We ran r2SCAN+rVV10 with HSE06 band edges on HfSiO4(100) (zircon type) with a Re(0001) overlayer and found that its electron barrier height is 2.81 eV.
When C(0001) [P63/mmc] deposited on WS2(0001) [P63/mmc] is calculated with r2SCAN+rVV10 with HSE06 band edges (remark: this method failed a lab check: a barrier's change between two metals on one substrate), the electron barrier height is 0.391 eV and the hole barrier height is 1.11 eV.
We ran r2SCAN with HSE06 band edges on the GaSb(001)–Y interface (remark: this method failed a lab check: a barrier's change between two contacts on one III–V crystal; this method failed a lab check: a barrier's change between two nitrides or other such compounds on Si or Ge) and found that its electron barrier height is -0.000589 eV and its hole barrier height is 0.538 eV.
We ran r2SCAN+rVV10 with HSE06 band edges on FeRh(100) [Pm-3m] deposited on CaO2(001) [I4/mmm] (remark: this method failed a lab check: a barrier's change between two metals on one substrate) and found that its electron barrier height is 3.99 eV and its hole barrier height is 1.12 eV.
We ran r2SCAN+rVV10 with HSE06 band edges on Pd4Se(001) [P-421c] deposited on ZrO2(100) [Pca21] (remark: this method failed a lab check: a barrier's change between two metals on one substrate) and found that its electron barrier height is 1.57 eV and its hole barrier height is 3.93 eV.
We ran r2SCAN+rVV10 with HSE06 band edges on NaCl(110) (rock salt type) with a Tl(0001) overlayer and found that its electron barrier height is 2.36 eV.
When the GaP(001)–NbB2 interface is calculated with r2SCAN with HSE06 band edges (remark: this method failed a lab check: a barrier's change between two contacts on one III–V crystal; this method failed a lab check: a barrier's change between two nitrides or other such compounds on Si or Ge), the electron barrier height is 1.04 eV and the hole barrier height is 1.19 eV.
We ran r2SCAN+rVV10 with HSE06 band edges on Pd7Se4(100) [P21212] deposited on HfS3(001) [P21/m], coincidence cell 2 (remark: this method failed a lab check: a barrier's change between two metals on one substrate) and found that its electron barrier height is 0.243 eV and its hole barrier height is 1.70 eV.
When the a-Ho0.6Al0.4O1.5/GaN interface is calculated with r2SCAN with hybrid band edges (remark: a learned potential made the glass; this method failed a lab check: barrier for electrons; 4f levels left out), the barrier height for electrons going from GaN to Ho0.6Al0.4O1.5 is 1.82 eV.
When MoSi2(110) [I4/mmm] deposited on In6S7(001) [P21/m] is calculated with r2SCAN+rVV10 with HSE06 band edges (remark: this method failed a lab check: a barrier's change between two metals on one substrate), the electron barrier height is 0.000258 eV and the hole barrier height is 0.705 eV.
When the AlGaSb2(110)–TaC interface is calculated with r2SCAN with HSE06 band edges (remark: this method failed a lab check: a barrier's change between two contacts on one III–V crystal; this method failed a lab check: a barrier's change between two nitrides or other such compounds on Si or Ge), the electron barrier height is 0.212 eV and the hole barrier height is 0.636 eV.
We ran r2SCAN+rVV10 with HSE06 band edges on ZrSi2(010) [Cmcm] deposited on Rb2TeCl6(100) [Fm-3m] (remark: this method failed a lab check: a barrier's change between two metals on one substrate) and found that its electron barrier height is 1.27 eV and its hole barrier height is 1.81 eV.